Computed values

[r2SCAN+rVV10 with HSE06 band edges] cubic NdZn (100) on top of triclinic magnesium pyrovanadate (001) (remark: this method failed a lab check: a barrier's change between two metals on one substrate; 4f levels left out): electron barrier height = 0.31 eV, hole barrier height = 3.91 eV
[dielectric-dependent PBE0] phosphorus pentoxide on ML molybdenum diselenide (remark: a learned potential made the glass; this method failed its lab check): calculated band gap of the dielectric = 8.908 eV
[a dielectric-dependent hybrid with spin–orbit coupling] junction between barium stannate and YLuO3, coherently strained to (001)-oriented LaScO3 (remark: this method failed a lab check: barrier for electrons): E_c(YLuO3) - E_c(BaSnO3) = 4.126 eV
[r2SCAN+rVV10 with HSE06 band edges] orthorhombic diniobium carbide (100) on top of orthorhombic BaCu4S3 (010) (remark: this method failed a lab check: a barrier's change between two metals on one substrate): electron barrier height = -0.12 eV, hole barrier height = 0.99 eV
[r2SCAN+rVV10] molybdenum (110) in contact with fluorite-structured strontium fluoride (111) (remark: this method failed a lab check: a work of adhesion's change between two substrates): work of separation = 0.59 J/m2, work of adhesion (capped at twice the metal surface energy) = 0.59 J/m2, Young–Dupré contact angle = 146 °
[r2SCAN] platinum dialuminide deposited on 3C-SiC (001): interfacial energy = 1.45 J/m2
[r2SCAN+rVV10] hexagonal tungsten disulfide (0001)/gallium selenide (0001) [P63/mmc] interface: work of separation = 0.25 J/m2, minimum distance across the interface d_min = 3.52 angstrom, interface dipole Δ = 0.05 eV
[r2SCAN with HSE06 band edges] W3Al on amorphous Al2O3 (remark: a learned potential made the glass; doubtful): hole barrier height = 4.546 eV
[r2SCAN with HSE06 band edges] ScSn2 deposited on SiGe (001) (remark: this method failed its lab check): electron barrier height = 0.29 eV, hole barrier height = 0.74 eV
[r2SCAN] TaRu deposited on zinc sulfide (001): interfacial energy = 0.64 J/m2
[r2SCAN+rVV10] hexagonal molybdenum ditelluride (0001)/orthorhombic lanthanum yttrium oxide (110) interface: work of separation = 0.34 J/m2, minimum distance across the interface d_min = 3.36 angstrom, interface dipole Δ = 0.73 eV
[r2SCAN+rVV10] 2D heterostructure hafnium nitride bromide/tin monosulfide: interfacial binding energy (E_b) = 14.78 meV Å⁻², vertical distance between the layers = 3.511 angstrom, interface dipole Δ = -0.128 eV
[r2SCAN] substitutional Pt on the Ti site at the C49-TiSi2(021)/Si(110) interface, 0.6×10¹⁴ cm⁻² (remark: another sort of site lies lower; a nearly equal site gives another shift; the contact is strongly strained; an idealized interface; this method failed its lab check): energy change on moving the dopant from bulk C49-TiSi2 to the interface = -1.81 eV
[HSE06] Fe as an interstitial at the interface of SiO2 on Si(001), abrupt model, 1.69×10¹⁴ per cm² (remark: an idealized interface; this method failed its lab check): E(impurity at interface) − E(impurity in bulk Si) = 0.17 eV, dopant-induced potential step at the SiO2/Si interface (positive when SiO2 bands rise relative to Si) = -0.06 eV
[r2SCAN+rVV10 with HSE06 band edges] cubic copper(I) iodide (100)/cubic indium arsenide (100), coincidence cell 3 (remark: not checked against measurements): E_v(CuI) - E_v(InAs) = 0.22 eV, E_c(CuI) - E_c(InAs) = 2.48 eV
[r2SCAN with hybrid band edges] Hf0.9Mg0.1O1.9 on gallium nitride (remark: a learned potential made the glass): E_v(GaN) - E_v(Hf0.9Mg0.1O1.9) = 0.997 eV
[r2SCAN+rVV10] iron (110) in contact with BaO-terminated cubic perovskite-structured barium stannate (001): interface distance d_int = 2.45 angstrom
[r2SCAN+rVV10 with HSE06 band edges] cobalt (0001) in contact with thortveitite-structured scandium disilicate (110): electron barrier height = 1.96 eV
[r2SCAN with HSE06 band edges] Ir3V/hafnium oxide (remark: a learned potential made the glass; doubtful): hole barrier height = 3.259 eV
[r2SCAN with hybrid band edges] Sr0.9Al0.1O1.05 on indium phosphide (remark: a learned potential made the glass; this method failed its lab check): E_c(Sr0.9Al0.1O1.05) - E_c(InP) = 1.925 eV, E_v(InP) - E_v(Sr0.9Al0.1O1.05) = 1.256 eV
[r2SCAN+rVV10 with HSE06 band edges] monoclinic molybdenum dioxide (10-1) on top of trigonal tellurium (10-10) (remark: this method failed a lab check: a barrier's change between two metals on one substrate): electron barrier height = 0.61 eV, hole barrier height = -0.20 eV
[r2SCAN+rVV10 with HSE06 band edges] cubic Mo3Ge (111) on top of monoclinic yttrium orthosilicate (10-1) (remark: this method failed a lab check: a barrier's change between two metals on one substrate): electron barrier height = 2.38 eV, hole barrier height = 4.18 eV
[r2SCAN+rVV10] silver (001) in contact with B-terminated rhombohedral MoB2-structured molybdenum diboride (0001): work of separation = 2.30 J/m2, work of adhesion (capped at twice the metal surface energy) = 2.30 J/m2, Young–Dupré contact angle = 39 °, interface distance d_int = 2.19 angstrom
[r2SCAN] crystalline IrRu/alumina, with 7 O/nm² at the interface (remark: a learned potential made the glass; this method failed its lab check): effective work function (EWF) = 6.327 eV
[HSE06 with spin–orbit coupling] junction between Al0.75In0.25As and Ga0.75In0.25P, coherently strained to (001)-oriented GaAs: E_c(Ga0.75In0.25P) - E_c(Al0.75In0.25As) = 0.045 eV, E_v(Al0.75In0.25As) - E_v(Ga0.75In0.25P) = 0.082 eV, calculated band gap of Al0.75In0.25As = 1.791 eV, calculated band gap of Ga0.75In0.25P = 1.919 eV
[HSE06 with spin–orbit coupling] junction between gallium antimonide and In0.0625Al0.0625Ga0.875Sb, coherently strained to (110)-oriented InAs: E_c(In0.0625Al0.0625Ga0.875Sb) - E_c(GaSb) = -0.002 eV, E_v(GaSb) - E_v(In0.0625Al0.0625Ga0.875Sb) = -0.006 eV, calculated band gap of GaSb = 0.619 eV, calculated band gap of In0.0625Al0.0625Ga0.875Sb = 0.611 eV
[HSE06 with spin–orbit coupling] junction between Ge0.15625Si0.84375 and Ge0.5Si0.5, coherently strained to (110)-oriented Ge0.5Si0.5: E_c(Ge0.5Si0.5) - E_c(Ge0.15625Si0.84375) = 0.214 eV, E_v(Ge0.15625Si0.84375) - E_v(Ge0.5Si0.5) = -0.207 eV, calculated band gap of Ge0.15625Si0.84375 = 0.984 eV, calculated band gap of Ge0.5Si0.5 = 0.991 eV
[r2SCAN+rVV10] orthorhombic GeAsSe (001)/cubic yttrium oxide (110) interface: work of separation = 0.39 J/m2, minimum distance across the interface d_min = 2.65 angstrom, interface dipole Δ = 0.57 eV
[r2SCAN+rVV10 with HSE06 band edges] monolayer WSe2 on Pt(100) (remark: this method failed a lab check: a barrier's change between two contacts, against spectra): electron barrier height = 1.07 eV, hole barrier height = 0.679 eV
[r2SCAN+rVV10] Fm-3m Au(111) on R-3m B(10-11): minimum distance across the interface d_min = 2.12 angstrom, interface dipole Δ = 0.36 eV
[r2SCAN+rVV10] Pnma SrHfO3(001) on Im-3m Ta(110) (remark: this method missed its lab check): film-normal component of the film material's bulk static dielectric tensor = 25.9, bulk high-frequency dielectric constant of the film material along the film normal = 4.13
[r2SCAN with hybrid band edges] amorphous Y2Zr2O7 on Si3Ge (remark: a learned potential made the glass; this method failed its lab check): E_c(Y2Zr2O7) - E_c(Si3Ge) = 1.617 eV, E_v(Si3Ge) - E_v(Y2Zr2O7) = 3.195 eV